Calculated properties

zirconium molybdate (ZrMo2O8) (P-3m1) / rev-vdW-DF2 (remark: doubtful) / hole effective mass (harmonic mean over directions): 3.221 m0
rocksaline MgWN2, -1% biaxial strain in the (0001) plane / mBJ / hole effective mass (harmonic mean over directions): 0.421 m0
Cu4Cl2IBr (I-4) / LDA / hole effective mass (harmonic mean over directions): 0.635 m0
Li2Ta2SeTe3 (P3m1) / WC / hole effective mass (harmonic mean over directions): 0.809 m0
Sc3SbSe2Te4 (Pm) / BEEF-vdW / hole effective mass (harmonic mean over directions): 0.704 m0 / 50th-percentile optical transition energy: 2.919 eV
MgCd2Hg2S5 (R3m), at 2 GPa / r²SCAN / hole effective mass (harmonic mean over directions): 0.301 m0
Li10SiP2Se12 (P42mc), +1% uniaxial strain along [100], other dimensions held / GGA-PBEsol (remark: doubtful) / hole effective mass (harmonic mean over directions): 1.747 m0
GeCl3F3Si (C2/m) / rVV10 (remark: doubtful) / hole effective mass (harmonic mean over directions): 1.571 m0
Mg2Zn3S5 (I-4m2), on the lattice of Mg2Cd3S5 / PBEsol+D3(BJ) / hole effective mass (harmonic mean over directions): 0.561 m0
LaLiCdAs2 (P3m1), +0.75% biaxial strain in the (0001) plane / r²SCAN / hole effective mass (harmonic mean over directions): 0.260 m0 / E_strained − E_unstrained: 0.986 meV/atom / mean in-plane normal stress in the tension-positive convention: 0.869 GPa
Cu2ZnSiS2Se2 (Fmm2), at 8 GPa / MS2 / hole effective mass (harmonic mean over directions): 0.482 m0
BeAg2SiTe3S (P1) / LDA / hole effective mass (harmonic mean over directions): 0.223 m0